Calculations on Mo diffusing interstitially in tantalum nitride [P-62m] with RPBE on r2SCAN geometries (remark: not checked against measurements; may not be converged with the cell's size; a lower path may be missing) yield a solution energy at the highest saddle point, relative to bulk Mo of 10.93 eV.
Calculations on Cr diffusing interstitially in zirconium [P6₃/mmc] with PBEsol on r2SCAN geometries (remark: not checked against measurements) yield a solution energy at the highest saddle point, relative to bulk Cr of 2.17 eV.
With r²SCAN, we obtain for Cr migration by the interstitial mechanism in HfB2 [P6/mmm] (remark: not checked against measurements; may not be converged with the cell's size) a solution energy at the highest saddle point, relative to bulk Cr of 11.91 eV.